Calculated properties

Ni8Mg in I4/mmm, on the lattice of Ni8Al by r²SCAN → bulk modulus 208 GPa